Simulation summary

formula, symmetry, system, method, remark, electron affinity [eV]
diamond cubic Si, Fd-3m, "(111) surface, 15.8 Å film, hydrogen-capped", hybrid DFT (HSE06), -, 3.57
(11-20)-oriented B2NP surface, R3m, 5.8 Å film, optB88-vdW, -, 4.30
(10-10)-oriented wurtzite SiGe surface, -, "13.6 Å film, hydrogen-capped", DFT (PBEsol), -, 3.69
gallium telluride, -, "neutral antisite tellurium on the gallium sublattice (site 2 of 3) in a sheet, 36-atom cell", hybrid DFT (HSE06), doubtful, 4.23